{"formula": "orthorhombic CaO5Pt2", "sg": "Cmcm", "xc": "HSE06", "calculated E_g (direct) [eV]": 3.10, "theoretical density [g/cm³]": 8.89, "energy relative to competing phases [meV/atom]": 104}
{"formula": "rhombohedral AuInO2", "sg": "R-3m", "xc": "HSE06", "calculated E_g (direct) [eV]": 2.47, "bandgap calculated with spin–orbit coupling (SOC) [eV]": 0.95}